Crystal	Symmetry	Functional	Result
tetragonal CaLa4Pt4	I4/m, no. 87	DFT (r2SCAN)	DOS at E_F with SOC 0.66 per eV per atom; atomisation energy per atom including spin-orbit effects 5.29 eV per atom
monoclinic LaRhIn	C2/m, no. 12	DFT (r2SCAN)	ε_2 at 3 eV excluding the intraband (Drude) term 11; ε_2 at 5 eV excluding the intraband (Drude) term 8.7